Simulation summary

Task: estimate the DFT (r2SCAN) result for Ta$_{2}$Nb$_{3}$Mo$_{2}$ (R-3m).
Answer: R at λ = 450 nm 56 %, R at λ = 550 nm 57 %, R at λ = 633 nm 59 % and R at λ = 650 nm 60 %

Q: What does DFT (r2SCAN) give for LaPd2Zn9 (I41/amd)?
A: The R at λ = 450 nm is 57 %, the R at λ = 550 nm is 66 %, the R at λ = 633 nm is 65 % and the R at λ = 650 nm is 66 %.

Task: estimate the DFT (r2SCAN) result for HfTiMo$_{4}$ (F-43m).
Answer: R at λ = 450 nm 59 %, R at λ = 550 nm 64 %, R at λ = 633 nm 64 % and R at λ = 650 nm 64 %

Task: estimate the DFT (r2SCAN) result for Hf$_{4}$BCS$_{2}$ (P2/m).
Answer: R at λ = 450 nm 36 %, R at λ = 550 nm 32 %, R at λ = 633 nm 36 % and R at λ = 650 nm 38 %

Task: estimate the r2SCAN+rVV10 result for Pd$_{3}$Te$_{4}$ (R-3m).
Answer: R at λ = 450 nm 67 %, R at λ = 550 nm 72 %, R at λ = 633 nm 75 % and R at λ = 650 nm 76 %

Task: estimate the DFT (r2SCAN) result for BaAg$_{12}$ (I4/mmm).
Answer: R at λ = 450 nm 75 %, R at λ = 550 nm 81 %, R at λ = 633 nm 83 % and R at λ = 650 nm 83 %

Task: estimate the DFT (r2SCAN) result for Y$_{2}$Ge (Cmcm).
Answer: R at λ = 450 nm 48 %, R at λ = 550 nm 54 %, R at λ = 633 nm 46 % and R at λ = 650 nm 45 %

Q: What does DFT (r2SCAN) give for Y$_{2}$Ni$_{6}$B (Fm-3m)?
A: The R at λ = 450 nm is 50 %, the R at λ = 550 nm is 57 %, the R at λ = 633 nm is 55 % and the R at λ = 650 nm is 55 %.

Q: What does DFT (r2SCAN) give for CaNi2Al2 (P4/nmm)?
A: The R at λ = 450 nm is 56 %, the R at λ = 550 nm is 65 %, the R at λ = 633 nm is 65 % and the R at λ = 650 nm is 64 %.

Task: estimate the r2SCAN+rVV10 result for LaYTeS (R3m).
Answer: R at λ = 450 nm 20 %, R at λ = 550 nm 25 %, R at λ = 633 nm 52 % and R at λ = 650 nm 57 %

Task: estimate the DFT (r2SCAN) result for Mg$_{2}$Ag$_{5}$Ga (Pbam).
Answer: R at λ = 450 nm 72 %, R at λ = 550 nm 78 %, R at λ = 633 nm 77 % and R at λ = 650 nm 77 %

Q: What does DFT (r2SCAN) give for MgZrAu2 (P4/mmm)?
A: The R at λ = 450 nm is 46 %, the R at λ = 550 nm is 52 %, the R at λ = 633 nm is 55 % and the R at λ = 650 nm is 57 %.

Q: What does DFT (r2SCAN) give for YMgZr$_{2}$N (P4/mmm)?
A: The R at λ = 450 nm is 44 %, the R at λ = 550 nm is 46 %, the R at λ = 633 nm is 47 % and the R at λ = 650 nm is 47 %.

Task: estimate the DFT (r2SCAN) result for LaNi$_{2}$PN (Cmcm).
Answer: R at λ = 450 nm 38 %, R at λ = 550 nm 40 %, R at λ = 633 nm 45 % and R at λ = 650 nm 45 %

Task: estimate the DFT (r2SCAN) result for SrYZn$_{2}$ (P4/mmm).
Answer: R at λ = 450 nm 55 %, R at λ = 550 nm 47 %, R at λ = 633 nm 49 % and R at λ = 650 nm 49 %

Q: What does DFT (r2SCAN) give for CaRh$_{6}$As$_{4}$ (P-6m2)?
A: The R at λ = 450 nm is 52 %, the R at λ = 550 nm is 51 %, the R at λ = 633 nm is 50 % and the R at λ = 650 nm is 50 %.

Task: estimate the DFT (r2SCAN) result for HfCoAl$_{3}$ (Pnma).
Answer: R at λ = 450 nm 49 %, R at λ = 550 nm 44 %, R at λ = 633 nm 49 % and R at λ = 650 nm 50 %

Task: estimate the DFT (r2SCAN) result for Sc$_{3}$Cu$_{2}$Zn$_{4}$ (C2/m).
Answer: R at λ = 450 nm 44 %, R at λ = 550 nm 50 %, R at λ = 633 nm 61 % and R at λ = 650 nm 63 %

Task: estimate the DFT (r2SCAN) result for Rh$_{2}$IrIn$_{3}$ (Cmmm).
Answer: R at λ = 450 nm 42 %, R at λ = 550 nm 47 %, R at λ = 633 nm 51 % and R at λ = 650 nm 51 %

Task: estimate the DFT (r2SCAN) result for MgMo$_{2}$Ir$_{3}$ (P4/mmm).
Answer: R at λ = 450 nm 61 %, R at λ = 550 nm 64 %, R at λ = 633 nm 62 % and R at λ = 650 nm 62 %

Task: estimate the DFT (r2SCAN) result for Ca2Pt2Zn3Ga (Cm).
Answer: R at λ = 450 nm 51 %, R at λ = 550 nm 62 %, R at λ = 633 nm 66 % and R at λ = 650 nm 66 %

Task: estimate the DFT (r2SCAN) result for TaNb12Pt3 (Pmmm).
Answer: R at λ = 450 nm 64 %, R at λ = 550 nm 66 %, R at λ = 633 nm 66 % and R at λ = 650 nm 66 %

Task: estimate the DFT (r2SCAN) result for Hf3O (P6322).
Answer: R at λ = 450 nm 51 %, R at λ = 550 nm 47 %, R at λ = 633 nm 46 % and R at λ = 650 nm 46 %

Task: estimate the DFT (r2SCAN) result for Mg$_{4}$Ir$_{2}$InGe (P-6m2).
Answer: R at λ = 450 nm 43 %, R at λ = 550 nm 50 %, R at λ = 633 nm 57 % and R at λ = 650 nm 56 %